Computed values

Calculations on a CaTiO3-based perovskite alloy with 4 Sr on the Ca sublattice and 4 Hf on the Ti sublattice per 8 formula units (one quasi-random cell, stress-free, space group P1, pseudocubic axes a ≤ b ≤ c) with LDA (remark: not checked against measurements) yield an a-axis lattice constant of 3.892 Å, a unit cell parameter b of 3.910 Å, a c-axis length of 3.941 Å and a cell volume per formula unit of 59.96 Å3. With HSE06, we obtain for a pair made of a H interstitial defect and Al-site Ca (H(i)–Ca(Al)) in wurtzite AlN [P63mc] (charge -1, spin 1/2, about Cs symmetry, nucleus: Ca with 4 N at 2.19 to 2.24 Å and 1 H at 2.27 Å, part of the defect, 2.27 Å from the atom with the most spin) (remark: this charge is never the stable one) a ⁴³Ca quadrupolar coupling constant CQ of -0.88 MHz, a η_EFG of 0.37, a net spin within the atom's Voronoi cell of 0.000 electrons, a net s-electron spin within the atom's projector augmented-wave sphere of -0.001 electrons, a net p-electron spin within the atom's projector augmented-wave sphere of -0.001 electrons and a d-projected spin magnetization within the atom's PAW sphere of 0.001 electrons. With ωB97M-V//ωB97X-D3(BJ), we obtain for Pd(OH)–amidinate bond cleavage in gaseous Pd(OH)(Me-amd), releasing Me-amd (Me-amd: N,N'-dimethylacetamidinato) (remark: not checked against measurements) a ΔE_diss(0 K) of 2.57 eV. With RPBE//r2SCAN+rVV10, we obtain for the etch step (*O)SiF3 + ClF3(g) → *OClF2 + SiF4(g) (ClF3 breaking the last Si-O back bond; once the site has reacted with 2 HF) on α-cristobalite SiO2(101) with 4.9 F per nm² (1.63 nm² cell) (remark: not checked against measurements; other bonds change too) a reaction energy ΔEr (free reactants → free products) of -0.09 eV and an energy of the adsorbed products relative to the separated reactants of 0.16 eV. With rev-vdW-DF2, we obtain for one Rh atom filling a monovacancy 2.3 Å beneath the Ru(10-11) surface a signed vertical distance of Rh above the clean slab's top atoms of -2.29 Å, an off-site displacement of Rh of 0.02 Å, a distance from the rhodium atom to its nearest ruthenium neighbor of 2.56 Å, an atoms-in-molecules (AIM) charge of rhodium of -0.15 e and a maximum atomic displacement d_max in the host of 0.02 Å. Calculations on the reaction Cu(hfac)(cod)* → Cu(cyclo[CCH2CH2CHCHCH2CH2CH])(hfac)* + H* on Al-terminated θ-CuAl2(001) (cod: 1,5-cyclooctadiene, hfac: hexafluoroacetylacetonate) with RPBE//rev-vdW-DF2 (remark: a bond is so stretched that an adsorbate may be little more than its pieces; a lower path, on which other bonds change too, may exist; it probably has a faster way to split) yield an ETS − EIS, with the adsorbed reactant as initial state of 1.53 eV. Calculations on an O atom (bonded to 4 In; 3.34 Å from the defect) at interstitial H (charge -1; as a hydroxyl; nearest metals In at 2.6 Å, In at 2.7 Å, In at 2.7 Å, In at 2.9 Å and In at 2.9 Å) in amorphous In2O3 (a-In2O3) with LAK on r2SCAN geometries (remark: such values missed their lab check; a learned potential made the glass; metals trap two of the electrons, and in HSE06 such forms are almost never as stable as charge +1; includes a lasting rearrangement of the glass) yield a nuclear quadrupole coupling constant C_Q of ¹⁷O of 2.09 MHz. With DD-PBE0 on HSE06 geometries, we obtain for a pair made of O-site N and Hf-site Ga (NO–GaHf) in ZrHfO4 [Pc] (polar orthorhombic phase, Hf and Zr in alternate (001) planes, charge +3, spin 1/2, on the O site with 1 Hf and 2 Zr at a mean 2.11 Å, about C1 symmetry, nucleus: Ga with 4 O at 1.84 to 1.97 Å and 1 N at 1.93 Å, part of the defect, 1.93 Å from the atom with the most spin) (remark: the isotropic part lacks core polarization) a ⁶⁹Ga isotropic hyperfine coupling of 153 MHz and an axial hyperfine coupling constant b of ⁶⁹Ga (with A∥ = a + 2b) of 14.6 MHz. With RPBE ΔSCF on r2SCAN+rVV10 geometries, we obtain for a surface Pt atom (bonded to 9 Pt, and to C and W of the adsorbate; 0.1 Å above the adsorbate-free surface's top heavy atom) beside the adsorbed product of the step W(CO)6 → W(CO)5* + CO* on bare Pt(111) (coverage 0.94 per nm²) (remark: its lab check passed, but had no case like this; the program warned about the relaxation's electronic state; the product may have lower forms) a Pt 4f7/2 binding energy (referenced to the Fermi level, calibrated to one measured line) of 71.50 eV and a Pt 4f7/2 relative binding energy (substrate line set to zero) of 0.44 eV. Calculations on a short-circuited TiN(111)/Al0.67Sc0.33N(0001)/TiN(111) capacitor with a wurtzite film and Ti-terminated electrodes (8 cation planes thick, ordered alloy with zigzag chains of the rarer cation, rock-salt TiN strained to fit the film, abrupt single-domain model, with 1/3 N removed and 1/3 O added for each outermost cation at its top interface, polarized away from the top interface) with LDA on r2SCAN+rVV10 geometries (remark: not checked against measurements; the electrode is strained by up to 5.6%; a band edge may be pinned at the Fermi level) yield a change in electron barrier height at the top interface relative to the stoichiometric interface of -0.30 eV. With HSE06, we obtain for a pair made of Zr-site Y and O-site N (YZr–NO) in zircon (ZrSiO4) (in its lowest form at each charge) (remark: the pair may not be bound; the supercell may bias an open shell's anisotropy; not checked against measurements) a minimum eigenvalue of the elastic dipole tensor P(q = -1), electron chemical potential at the VBM (positive for a defect that expands the host) of 13.2 eV, a middle principal elastic dipole moment at charge -1, Fermi level at VBM (sign convention: positive expands the crystal) of 15.8 eV and a P1 in the -1 charge state for EF = Ev (elastic dipole principal values ordered P1 ≥ P2 ≥ P3, positive for dilatation of the crystal) of 18.6 eV. With r²SCAN, we obtain for an O atom (bonded to 1 Ga and 2 Zn at 1.85 to 1.92 Å) in amorphous Ga-Zn oxide (Ga:Zn = 1:1) (defect-free, quenched sample 6) (remark: such values missed their lab check; a learned potential made the glass) a nuclear quadrupole coupling constant C_Q of ¹⁷O of 5.24 MHz and a quadrupolar asymmetry of 0.51.